DFT results

The (112) surface of MnFePd6 (space group P4/mmm) was studied in r²SCAN, where its specific surface energy equals 1.6 J m⁻². Within GGA-PBEsol, the (110) surface of gamma-brass (Zn8Cu5) is found to have a specific surface energy of 1.4 J m⁻². an Al4Zr5(30-34) slab (space group P63/mcm, #193) was studied in r²SCAN, where its specific surface energy equals 1.8 J m⁻². Within r2SCAN+rVV10, a SnCdCu2Te2Se2(100) slab (space group C2, #5) (remark: may be polar) is found to have a specific surface energy of 0.8 J m⁻². a Ti3Zr12Ba16SiO48(110) slab (space group I4mm, #107) was studied in r²SCAN, where its specific surface energy equals 1.1 J m⁻². a Sn2TaNbP6O24(0001) slab (space group R3, #146) was studied in r²SCAN, where its specific surface energy equals 0.9 J m⁻². The (0001) surface of HgCd3Pb2 (space group R-3m) was studied in r²SCAN, where its specific surface energy equals 0.3 J m⁻². The (110) surface of cuprous azide (CuN3) (space group I41/amd, #141) was studied in r2SCAN+rVV10, where its specific surface energy equals 0.2 J m⁻². a Zr7Ba2O16(11-23) slab (space group R-3, #148) was studied in r²SCAN, where its specific surface energy equals 0.8 J m⁻². Within r²SCAN, a L12 Pd3Cr(100) slab is found to have a specific surface energy of 1.8 J m⁻². Within r²SCAN, a Sn3Na4S8(11-1) slab (space group C2/c, #15) is found to have a specific surface energy of 0.2 J m⁻². a Sb5Se5S2(001) slab (space group C2/m, #12) was studied in r²SCAN, where its specific surface energy equals 0.1 J m⁻².